Calculated properties

1. PbAlF7 (space group P2/c): r2SCAN net spin moment 0.00 Bohr magnetons per atom
2. RuFe3Sr2Si4 (space group P1): r2SCAN theoretical density 5.27 g/cm3, formation energy ΔEcp relative to the most competing phases 88 meV/atom, E_coh 4.63 eV/atom, electronic density of states at the Fermi level N(EF) 0.41 per eV per atom
3. WCrMg2O6 (space group P1): r²SCAN+U average volume per atom 10.3 Å3/atom
4. rock-salt MnO, (100) surface plane: r²SCAN+U VBM depth below vacuum 4.28 eV
5. FeB3 (space group C2/m): r2SCAN bulk modulus B 211 GPa
6. chalcopyrite ZnGeAs2, (110) surface plane: r2SCAN surface energy per unit area 0.71 J m⁻²
7. VTi2NaN4 (space group R-3m), double counting: fixed, bands: r2scan, kelvin: 600: r²SCAN+DMFT at 600 K with a fixed double counting, paramagnetic PM-state E_gap (DMFT) 0.0 eV, largest long-lived local moment along one axis in paramagnetic DMFT 0.42 Bohr magnetons, largest single-axis instantaneous local moment from dynamical mean-field theory 1.79 Bohr magnetons
8. SnCoBi2O6 (space group P21/c): HSE06+D3 highest magnetic moment on any atom 2.59 Bohr magnetons, magnetisation μ0M 0.00 T, energy of the lowest non-ferromagnetic order relative to the ferromagnetic state -44 meV per magnetic atom
9. Ti5O8 (space group Cmcm): r²SCAN+U theoretical density 3.90 g/cm3, formation energy ΔEcp relative to the most competing phases 2 meV/atom
10. In2Ru3La5 (space group I213): r2SCAN theoretical density 7.84 g/cm3, E_coh 4.80 eV/atom, electronic density of states at the Fermi level N(EF) 0.771 per eV per atom
11. Sc16O25 (space group P1), spin polarisation off: r2SCAN theoretical smallest direct gap 4.35 eV
12. V2Ti4Sr5KN12 (space group P4mm): PBEsol average volume per atom 14.0 Å3/atom
13. SiTeSe (space group P21/m), (201) surface plane: r²SCAN+rVV10 surface energy per unit area 0.19 J m⁻²
14. CuAg3F6 (space group P21/c): HSE06 average volume per atom 14.2 Å3/atom
15. HfMn3SrN5 (space group Pmmn): r2SCAN net spin moment 0.00 Bohr magnetons per atom
16. TiCa2Se4 (space group Fd-3m): r2SCAN average volume per atom 27.6 Å3/atom
17. Rb3MnGa2O10H4 (space group P2): HSE06 theoretical smallest direct gap 1.73 eV, theoretical band gap with SOC 1.73 eV
18. InScBa3N4 (space group P-1): r2SCAN average volume per atom 20.4 Å3/atom
19. Tl2Se2O7 (space group P1): r2SCAN modulus of rigidity (G) 8 GPa, E 20 GPa
20. Au2PtO5 (space group P21/m): r2SCAN theoretical density 9.67 g/cm3, formation energy ΔEcp relative to the most competing phases 53 meV/atom, E_coh 3.61 eV/atom, electronic density of states at the Fermi level N(EF) 0.33 per eV per atom
21. WTiMn2O6 (space group P1): r²SCAN+U theoretical density 6.40 g/cm3, formation energy ΔEcp relative to the most competing phases 72 meV/atom
22. Ta5C3 (space group Pbca): r2SCAN average volume per atom 13.2 Å3/atom
23. CrOs2Rh2 (space group R-3m), double counting: fixed, bands: pbesol, kelvin: 600: PBEsol+DMFT at 600 K with a fixed double counting magnetic-ion share of the DMFT DOS at the gap edge where that share is smaller (0 if gapless or if a wide band sets the gap) 0.00 %
24. MnBiF6 (space group P21/c): r²SCAN+U+rVV10 theoretical smallest direct gap 2.04 eV